Computed values

When Be$_{2}$HgZnTeSe$_{3}$ (space group Cm, monoclinic) ((001) in-plane biaxial strain of +1.6%, no out-of-plane cell relaxation) is calculated with PBEsol, the conduction-band effective mass is 0.09 m_0. We ran MGGAC on Pb$_{2}$AuO$_{2}$I (space group R$\bar{3}$m, rhombohedral) and found that its conduction-band effective mass is 0.48 m_0. When Mg$_{2}$LaZnAs$_{3}$ (space group P6$_{3}$/mmc, hexagonal) (in the unit cell of Mg$_{2}$LaZnP$_{3}$) is calculated with v2-sregTM, the conduction-band effective mass is 0.41 m_0. When CaSn2S3 (space group P-3m1) is calculated with LDA (remark: doubtful: the gap is so narrow that the bands may be inverted), the conduction-band effective mass is 0.17 m_0. When NaHg2GaS4 (space group I-42m) (+2.25% biaxial strain in the (001) plane) is calculated with HSE06, the conduction-band effective mass is 0.16 m_0. We ran LDA on KTlCdSnS$_{4}$ (space group I222, orthorhombic) and found that its conduction-band effective mass is 0.59 m_0. When thiourea (CH4N2S) (space group Pnma) (at 6 GPa) is calculated with r2SCAN+D3(BJ), the conduction-band effective mass is 1.18 m_0. We ran HSE06+D3 on C$_{26}$H$_{8}$F$_{4}$N$_{4}$S$_{2}$ (space group P2$_{1}$/c, monoclinic) (pressurized to 1 GPa) (remark: doubtful) and found that its conduction-band effective mass is 1.71 m_0.